diamond-cubic germanium, complex formed by a vacancy and hydrogen in an interstitial position, at the measured lattice, charge -2, spin 1/2, about Cs symmetry, nucleus: Ge with 4 Ge at 2.46 to 2.54 Å, 2.54 Å from the atom with the most spin, mean of 2 alike by PBEsol on HSE06 geometries (remark: probably depends on the cell's size; sensitive to the k-mesh; the isotropic part lacks core polarization) -> a_iso(⁷³Ge) -19.5 MHz, b(⁷³Ge) (hyperfine tensor with A∥ = a + 2b) -2.57 MHz